With DD-PBE0, we obtain for H at an interstitial site in amorphous In-Ga oxide (In:Ga = 1:1 at. ratio) (mean of the values at the individual sites) (remark: a learned potential made the glass; not checked against measurements; in r2SCAN it would probably ionise first at some sites) a minimum single-hop migration barrier of H among metal sites, q = -1 of 0.85 eV.

Calculations on the band of the Hf-Cl stretch of Cl bonded to Ge and Hf (one mode per cell) at the reacting site after the step HfCl4 → HfCl3* + Cl* on bare Ge(100), with buckled dimers (p(2×2)) (1.3 nm² cell) with DFT-PBEsol (remark: not checked against measurements; the product may have lower forms) yield an infrared intensity per cell for polarization perpendicular to the surface of 0.6 km/mol.

With r2SCAN+rVV10, we obtain for a free-standing (011) film of 8 cation layers cut from polar orthorhombic (Pca21) Hf0.5Zr0.5O2 (polar axis c, Hf and Zr in alternate planes, with 3 H2O taken up on each face and 1 × (H⁺ taken off on the positive face and H⁺ added on the negative face) per 37 Å² cell) (remark: not checked against measurements; sensitive to the arrangement of H) a vacuum level (VL) offset of the +P face with respect to the −P face of 0.83 eV.

With transition-state theory on HSE06-D3(BJ)//r2SCAN+rVV10, we obtain for (benzene)(1,3-cyclohexadiene)ruthenium adsorbed on silicon (100) surface, 2×1 dimer reconstruction, with one hydrogen atom on each dimer atom (1.18 nm² supercell, gas pressure 10 Pa) (remark: not checked against measurements) a log10(θ) at adsorption-desorption equilibrium for the intact molecule, 250 °C, reactions ignored of -7.3.